Crystal	Case	Method	Remark	Harmonic wavenumber [cm-1]	Anharmonic wavenumber (Morse estimate) [cm-1]	Harmonic wavenumber with D in place of H [cm-1]
(101)-oriented alpha-cristobalite SiO2 with 4.9 Q3 Si-OH surface sites per nm²	band of the O-H stretch of OH bonded to Hf and Si (one mode per cell) at the reacting site after the step Hf-O-H* + ZnEt2 → Hf-O-ZnEt* + C2H6 (earlier: HfCl4 binds at O-H and loses Cl as HCl, then H2O replaces the grafted group's Cl with OH, releasing HCl (three times)), lateral cell size 1.6 nm²	r²SCAN+rVV10	such values missed their lab check in r2SCAN+rVV10; the product may have lower forms	3666	3472	2668